- amorphous SiO2 surface with an OH density of 4.1 nm⁻², reaction O-Si(OEt)3* + H2O → O-Si(OH)(OEt)2* + EtOH (co-reactant's ligand exchange; following O-H* + Si(OEt)4 → O-Si(OEt)3* + EtOH; the grafted Si is bonded to one O of the surface), lateral cell area of 1.45 nm²: transition-state theory on ωB97M-V//r2SCAN+rVV10 (remark: r2SCAN+rVV10 missed its lab check on barriers; a higher saddle may lie on the way; a lower path may exist; one patch of a glass that a learned potential made) log10 of the surface reaction rate constant in s⁻¹, starting from the adsorbed state, at 300 °C 1.3, log10 of the surface reaction rate constant in s⁻¹, starting from the adsorbed state, at 400 °C 2.7